First-principles data

1. HfCu2Al intermetallic (P63/mmc), neutral point defect Al_Hf, 32-atom supercell, elemental reference states: hybrid DFT (HSE06) (remark: doubtful: it includes the strain energy of another functional's geometry) formation energy E_f 1.26 eV
2. CaCuW2O8 (P-1), neutral Cu-on-W antisite, 36-atom cell, from the pure elements: DFT (r2SCAN) formation energy E_f 11.11 eV
3. SrRh4Si3 (strontium rhodium silicide) (P4/mmm), neutral point defect Sr_i, 32-atom supercell, elemental reference states: r²SCAN+rVV10+SOC (remark: doubtful: it includes the strain energy of another functional's geometry) formation energy E_f 4.61 eV
4. TaRuCoGa (F-43m), neutral Ta-on-Ga antisite, 32-atom cell, from the pure elements: r²SCAN+rVV10 (remark: doubtful: it includes the strain energy of another functional's geometry) formation energy E_f 0.58 eV
5. LiAlSe2 (Pna21), neutral Al vacancy, 32-atom cell, from the pure elements: DFT (r2SCAN) formation energy E_f 5.59 eV
6. ikunolite (Bi4S3), neutral point defect V_S (6-fold site), 28-atom supercell, Bi-rich conditions: PET-MAD-S 1.6 (machine-learned potential) (remark: doubtful: it includes the strain energy of another functional's geometry) formation energy E_f 1.51 eV
7. Hg2Zn3Se4Te (R3m), neutral Zn vacancy (next to 4 Se), 40-atom cell, from the pure elements: hybrid DFT (HSE06) (remark: doubtful: it includes the strain energy of another functional's geometry) formation energy E_f 3.85 eV
8. Y2Pd2Ga3 intermetallic (C2/m), neutral point defect V_Pd, 28-atom supercell, elemental reference states: vdW-DF-C09 (remark: doubtful: it includes the strain energy of another functional's geometry) formation energy E_f 2.21 eV
9. Ti4Fe5Al intermetallic (P4/mmm), neutral point defect V_Fe (next to 6 Fe and 8 Ti), 40-atom supercell, elemental reference states: TM (remark: doubtful: it includes the strain energy of another functional's geometry) formation energy E_f 2.59 eV
10. CoAl3 intermetallic (Cmcm), neutral point defect V_Al (13-fold site), 24-atom supercell, Co-rich conditions: r²SCAN+rVV10 (remark: doubtful: a missing or small moment may come from starting with too little spin, or none) formation energy E_f 1.44 eV
11. Ba5Au2O8 (barium gold oxide) (I4/mmm), neutral point defect O_i, 30-atom supercell, elemental reference states: r²SCAN+rVV10 (remark: doubtful: it includes the strain energy of another functional's geometry) formation energy E_f 0.50 eV
12. Cd5Zn3Se2Te6 (R3m), neutral point defect Se_i, 48-atom supercell, elemental reference states: DFT (r2SCAN) formation energy E_f 0.80 eV
13. CsRb2Au3As2 (cesium rubidium gold arsenide) (R-3m), neutral point defect V_As, 32-atom supercell, elemental reference states: DFT (r2SCAN) (remark: doubtful) formation energy E_f 2.62 eV
14. Ti2TaC2N (P-3m1), neutral Ta vacancy, 24-atom cell, from the pure elements: DFT (PBEsol) formation energy E_f 6.10 eV
15. Au3Al2 intermetallic (R-3m), neutral point defect Al_Au (12-fold site), 35-atom supercell, Au-rich conditions: DFT (PBEsol) formation energy E_f 0.58 eV
16. Cd4ZnSeTe4 (Cm), neutral Te vacancy (site 1 of 4), 30-atom cell, from the pure elements: DFT (r2SCAN) (remark: doubtful: it includes the strain energy of another functional's geometry) formation energy E_f 2.62 eV
17. Zr8Ge2C3N3 (P-3m1), neutral point defect C_N (site 1 of 2), 48-atom supercell, elemental reference states: hybrid DFT (HSE06) (remark: doubtful: it includes the strain energy of another functional's geometry) formation energy E_f 1.23 eV
18. fcc zirconium, neutral point defect B_i, 27-atom supercell, elemental reference states: DFT (r2SCAN) formation energy E_f -0.75 eV
19. SnGe3Si2N8 (C2/m), neutral point defect V_Ge (6-fold site), 28-atom supercell, elemental reference states: BEEF-vdW (remark: doubtful: it includes the strain energy of another functional's geometry) formation energy E_f 5.82 eV
20. Sc2GeSe4 (R3m), neutral point defect V_Se (site 1 of 4), 28-atom supercell, elemental reference states: TM (remark: doubtful: it includes the strain energy of another functional's geometry) formation energy E_f 2.43 eV
21. Ga8N3P3Sb2 (Pm), neutral Li interstitial, 32-atom cell, from the pure elements: SCAN+rVV10 (remark: doubtful: it includes the strain energy of another functional's geometry) formation energy E_f -0.90 eV
22. Mg3Cd3S4Te2 (Cm), neutral point defect V_S (site 3 of 4), 36-atom supercell, elemental reference states: r²SCAN+D3(BJ) (remark: doubtful: it includes the strain energy of another functional's geometry) formation energy E_f 3.39 eV
23. Ce4Rh12Si (cerium rhodium silicide) (Im-3m), neutral point defect V_Ce, 34-atom supercell, elemental reference states: PET-OMat-S (machine-learned potential) formation energy E_f 5.41 eV
24. Mg2Cd3Se3Te2 (Cm), neutral point defect Cd_Te (next to 1 Cd and 3 Mg), 30-atom supercell, elemental reference states: vdW-DF-C09 (remark: doubtful: it includes the strain energy of another functional's geometry) formation energy E_f 4.02 eV
25. InGa4P4Sb (Imm2), neutral Ga vacancy (next to 3 P and 1 Sb), 30-atom cell, from the pure elements: DFT (r2SCAN) formation energy E_f 1.82 eV
26. antiperovskite Ca3TlN, neutral point defect Ca_Tl, 40-atom supercell, elemental reference states: PET-OMat-S (machine-learned potential) formation energy E_f 1.69 eV
27. GaAl2N2As (P1), neutral point defect V_N (next to 3 Al and 1 Ga), 24-atom supercell, elemental reference states: PET-OMAD-S (machine-learned potential) formation energy E_f 3.97 eV
28. ordered Hf0.75Zr0.25Ru (Pmmm), neutral point defect V_Hf (site 2 of 2), 32-atom supercell, elemental reference states: hybrid DFT (HSE06) (remark: doubtful: it includes the strain energy of another functional's geometry) formation energy E_f 4.55 eV
29. GaAl6N3P4 (R3m), neutral point defect V_N (next to 3 Al and 1 Ga), 42-atom supercell, elemental reference states: DFT (PBEsol) formation energy E_f 3.10 eV
30. Ca2Pd7GaP3 (I-4m2), neutral Pd-on-P antisite (4-fold site), 26-atom cell, from the pure elements: WC (remark: doubtful: it includes the strain energy of another functional's geometry) formation energy E_f 2.85 eV
31. Bi2Sb4Se4Te5 (P1), neutral point defect V_Sb (site 2 of 4), 30-atom supercell, elemental reference states: SevenNet-l3i5+D3(BJ) (machine-learned potential) formation energy E_f 0.95 eV
32. Mg2YAg intermetallic (Cmcm), neutral point defect Ag_Mg, 32-atom supercell, elemental reference states: MACE-MPA-0 (machine-learned potential) formation energy E_f -0.08 eV